Task: estimate the HSE result for near-interface H interstitial in HfO₂/Si(001) (0.1 Å into the amorphous HfO2 from interface 2, the lower (001) face of Si against HfO2, bonded to 2 Si at charge +1, bonded to 1 Si at charge -1) (remark: one site in one model; this method missed its lab check; includes rebonding).
Answer: configuration coordinate displacement ΔQ for the +1/-1 transition 12.7 amu^½ Å

Task: estimate the r2SCAN+rVV10 result for S/Cu(100) with 11.8 S atoms nm⁻² adsorbed on the originally clean surface (in-plane supercell area: 1.01 nm2) (remark: a rebuilt layer, which a real surface needn't reach).
Answer: Bader charge averaged over added sulfur atoms that each bind 6 Cu and sit over 0.6 Å below one or more of those -0.77 e and average S-Cu bond length for added S bonded to 6 Cu (at least one of them more than 0.6 Å above the S) 2.357 Å

Task: estimate the PBEsol ΔSCF on r2SCAN+rVV10 geometries result for a surface Al atom (bonded to 3 O, and to I of the adsorbate; 0.2 Å above the adsorbate-free surface's top heavy atom) beside intact adsorbed HI on clean α-Al₂O₃(0001) (0.73 nm⁻² coverage) (remark: its lab check passed, but had no case like this; its calibration, in a metal, may not carry over; at best metastable, as a reacted form is lower).
Answer: Al 2p3/2 BE (vs. E_vac of the adsorbate-free surface, one-point calibration to experiment) 78.56 eV

Task: estimate the RPBE on r2SCAN geometries result for gallium diffusion via vacancies in hexagonal TaB₂ in P6/mmm (occupying the Ta lattice site, associated with a missing Ta atom) (remark: not checked against measurements; activation energies built on it missed their lab check).
Answer: migration barrier within the (001) plane 4.35 eV, Em (3D), upper bound 6.82 eV and maximum saddle-point energy of the dopant-moving jumps, with the lowest dopant–vacancy pair as zero 4.35 eV

Task: estimate the r2SCAN with semicore states result for a Ga atom (bonded to 4 O at 1.82 to 1.89 Å) (the higher in coupling of 2 such) in amorphous mixed oxide of indium, gallium and zinc in the atomic proportions 3:1:1 (pristine, quenched model 8) (remark: such values missed their lab check; a learned potential made the glass).
Answer: ⁷¹Ga quadrupolar coupling constant C_Q 15.9 MHz

Task: estimate the r2SCAN ΔSCF on r2SCAN+rVV10 geometries result for a surface Zr atom (bonded to 6 O, and to Si of the adsorbate; 1.1 Å below the adsorbate-free surface's top heavy atom) beside the adsorbed product of the step SiCl3* → SiCl2* + Cl* (earlier: Si2Cl6 dissociates at its bond to SiCl3; SiCl3 = trichlorosilyl) on pristine monoclinic ZrO₂(1̄11) (0.75 nm⁻² coverage) (remark: its lab check passed, but had no case like this; the product may have lower forms; less sure for a transition metal in a compound).
Answer: EB(Zr 3d5/2) − EB(substrate Zr 3d5/2) -0.46 eV, initial-state contribution to the Zr 3d5/2 core-level shift relative to the substrate peak -0.31 eV and final-state contribution to the Zr 3d5/2 core-level shift relative to the substrate peak -0.15 eV

Task: estimate the DD-RSH-CAM result for a lead atom occupying a cadmium lattice site (PbCd) in cubic CdTe (remark: a further charge may be stable; a charge may not be stable).
Answer: highest stable charge state 2 e

Task: estimate the harmonic transition-state theory on RPBE//rev-vdW-DF2 result for the reaction Al(CH3)2Cl* → Al(CH3)2* + Cl* on Al/Ni-terminated NiAl(110) precovered with 7.5 CH3 per nm² (0.94 nm² cell) (remark: the layer rearranges into a higher form than its reference, and a lower one may exist; an adsorbed state may be short-lived; the layer has a lower arrangement that the search missed; the barrier may be far too high, as the path may not begin at the reactant's lowest pose).
Answer: base-10 logarithm of the per-site reverse rate constant in s⁻¹ at 300 °C and unit coverages 2.9

Q: What does PBEsol on HSE06 geometries give for a hafnium atom occupying an aluminum lattice site next to a carbon atom occupying a nitrogen lattice site (HfAl–CN) in wurtzite AlN (charge -1, spin 1/2, about Cs symmetry, nucleus: N with 4 Al at 1.85 to 1.91 Å, 3.6 Å from the atom with the most spin)?
A: The isotropic hyperfine parameter A_iso of ¹⁴N is 42.2 MHz, the ¹⁴N anisotropic hyperfine constant b (A∥ = a + 2b) is 1.90 MHz, the e²Qq/h (¹⁴N) is -0.09 MHz and the Voronoi spin population of the atom is 0.061 electrons.

Q: What does r2SCAN+rVV10 give for a C atom (bonded to H, 2 C and Co; one of 5 alike) of intact adsorbed CoCp(CO)2 on dried non-crystalline SiO₂ with strained, surface-exposed Si and free OH at an areal density of 1.4 nm⁻² (0.69 nm⁻² coverage) (remark: one small patch, and a learned potential made the glass; the surface is metastable, as it has a lower form; at best metastable, as a reacted form is lower)?
A: The internuclear distance of the carbon-hydrogen bond is 1.08 Å, the smallest bonded C–C distance is 1.40 Å, the max. C-C bond distance is 1.44 Å, the internuclear distance of the carbon-cobalt bond is 2.11 Å and the perpendicular height above the outermost heavy atom of the adsorbate-free substrate is 1.9 Å.

Task: estimate the HSE result for a zinc atom occupying an yttrium lattice site (ZnY) in cubic Y₂O₃ (charge +2, spin 3/2, on the Y site with 6 O at a mean 2.28 Å, about C3 symmetry, nucleus: Y with 6 O at 2.20 to 2.39 Å, 2.39 Å from the atom with the most spin, mean of 3 alike) (remark: a lower, rearranged state exists; the ground state is unsure; the isotropic part lacks core polarization).
Answer: yttrium-89 principal hyperfine coupling closest to zero 1.51 MHz, ⁸⁹Y principal hyperfine coupling constant (intermediate in magnitude) 2.61 MHz and largest-magnitude principal value of the ⁸⁹Y hyperfine tensor 2.69 MHz

Task: estimate the r²SCAN result for a single germanium vacancy near the boundary between SiO₂ and (001) Si₀.₅Ge₀.₅ pseudomorphically strained to silicon (3.3 Å from interface 2 on the Si₀.₅Ge₀.₅ side, at a site with 2 Ge and 2 Si nearest neighbours) (remark: one site in one model; a nearby site is lower; a lower state of another sort isn't counted; not converged with the cell's size; the same calculation in HSE06 missed its lab check).
Answer: defect effective U parameter centered on charge state 0 0.08 eV